Calculated properties

When interstitial H in amorphous InGaZnO4 (cooled at 270 K/ps) is calculated with DD-PBE0 + transition-state theory with r²SCAN prefactors (remark: a learned potential made the glass; the activation energy is too high, to judge by measurements), the standard deviation over samples of the activation energy of the defect's diffusivity (charge +1, 100 to 400 °C) is 0.24 eV.

When interstitial H in amorphous In-Sn oxide (In:Sn = 9:1) is calculated with r²SCAN + transition-state theory (remark: a learned potential made the glass; the activation energy is too high, to judge by measurements on In-Ga-Zn oxides), the standard deviation over samples of the activation energy of the defect's diffusivity (charge +1, 100 to 400 °C) is 0.10 eV.

We ran DD-PBE0 + transition-state theory with r²SCAN prefactors on hydrogen interstitial defect in amorphous In-Ga-Zn oxide of metal composition In:Ga:Zn = 2:2:1 (remark: a learned potential made the glass; the activation energy is too high, to judge by measurements) and found that its standard deviation over samples of the activation energy of the defect's diffusivity (charge +1, 100 to 400 °C) is 0.15 eV.

When hydrogen interstitial defect in amorphous In-Ga-Mg oxide of metal composition In:Ga:Mg = 1:1:1 is calculated with HSE06 (relaxed in HSE06) + transition-state theory with r²SCAN prefactors (remark: a learned potential made the glass; the activation energy is too high, to judge by measurements on In-Ga-Zn oxides), the standard deviation over samples of the activation energy of the defect's diffusivity (charge +1, 100 to 400 °C) is 0.35 eV.

When H at an interstitial site in amorphous In-Ti oxide (In:Ti = 5:1 at. ratio) is calculated with DD-PBE0 + transition-state theory with r²SCAN prefactors (remark: a learned potential made the glass; the activation energy is too high, to judge by measurements on In-Ga-Zn oxides), the standard deviation over samples of the activation energy of the defect's diffusivity (charge +1, 100 to 400 °C) is 0.16 eV.